DFT results

Crystal; Symmetry; Functional; Result
YCrSiO5; C2/c; r2SCAN+U; "density 4.62 g/cm³; energy above competing phases 43 meV/atom"
La2MgNi2; P4/mbm; r2SCAN meta-GGA; bulk modulus 57 GPa